Computed values

At the SevenNet-0 (machine-learned potential) level, Sr4Mg3Al [P4/mmm] shows a bulk modulus of 20 GPa.

At the PET-OMAD-S+D3(BJ) (machine-learned potential) level, CaP4 [P21/c] shows a bulk modulus of 53 GPa.

At the PET-OMAD-S (machine-learned potential) level, Ga5N3S3 [Pmm2] shows a bulk modulus of 101 GPa.

At the GGA-PBEsol level, Zn3CdO8 [R-3] shows a bulk modulus of 148 GPa.

According to PET-OMat-S (machine-learned potential), MgAgInSeS2 [Cm] has a bulk modulus of 48 GPa.

At the GGA-PBEsol level, MnFe5CoNi5 [P4mm] shows a bulk modulus of 220 GPa.

At the r2SCAN meta-GGA level, Sr2CaP2O8 [R-3m] shows a bulk modulus of 102 GPa.

According to r2SCAN meta-GGA, Li3PTe2Se2 [Pc] has a bulk modulus of 24 GPa.

According to GGA-PBEsol, Au3O4 [P21/c] has a bulk modulus of 82 GPa.

At the PET-OMAD-S (machine-learned potential) level, ordered Ta2.5Nb0.5Si2 [P4/m] shows a bulk modulus of 198 GPa.

According to GGA-PBEsol, YSc3In2N6 [C2] has a bulk modulus of 191 GPa.

According to MEAM (force field), FeCo3Ni4 [R3m] has a bulk modulus of 209 GPa.

According to GGA-PBEsol, Li3CuCl4 [R3m] has a bulk modulus of 32 GPa.

At the SevenNet-0 (machine-learned potential) level, ordered Nb2W0.5Mo2.5 [P4/mmm] shows a bulk modulus of 227 GPa.

At the rVV10 level, RhMn3Se8 [P-3m1] shows a bulk modulus of 46 GPa.

At the MACE-MPA-0 (machine-learned potential) level, La2YNi [Pnma] shows a bulk modulus of 35 GPa.

At the GGA-PBEsol level, Cs2LiFeCl6 [Fm-3m] (remark: not the ground state) shows a bulk modulus of 25 GPa.

According to PET-OMat-S (machine-learned potential), Fe5Ni4Ir2Ga [P1] has a bulk modulus of 175 GPa.

At the r2SCAN meta-GGA level, H4NF-III shows a bulk modulus of 55 GPa.

According to GGA-PBEsol, Y6Ru5Ag [Immm] has a bulk modulus of 116 GPa.

According to r2SCAN meta-GGA, MnPt5 [C2/m] (remark: not the ground state) has a bulk modulus of 236 GPa.

At the GGA-PBEsol level, Sc3CuAl2 [P4/mmm] shows a bulk modulus of 86 GPa.

According to r2SCAN meta-GGA, LaCN2F [P21/m] has a bulk modulus of 93 GPa.

At the HSE06 hybrid DFT level, Sr3Zn3Si2Ge [R32] shows a bulk modulus of 50 GPa.

At the PET-OMat-S (machine-learned potential) level, Cu8Si [I4/mmm] shows a bulk modulus of 144 GPa.

According to MACE-MPA-0 (machine-learned potential), La2YAlO6 [P21/c] has a bulk modulus of 156 GPa.

At the r2SCAN meta-GGA level, ordered BaMg0.5Cd0.5 [P4/mmm] shows a bulk modulus of 19 GPa.

According to PET-OMat-S (machine-learned potential), Au2Ag7 [P-31m] has a bulk modulus of 96 GPa.

At the PET-MAD-S 1.6 (machine-learned potential) level, CaPd2Sn [Pmmn] shows a bulk modulus of 46 GPa.

At the PET-OMat-S (machine-learned potential) level, AgHg2GaSe4 [Ama2] shows a bulk modulus of 45 GPa.

At the r2SCAN meta-GGA level, PtIn4Ga [P4/mmm] shows a bulk modulus of 69 GPa.

According to GGA-PBEsol, YScAl2N4 [R3m] has a bulk modulus of 212 GPa.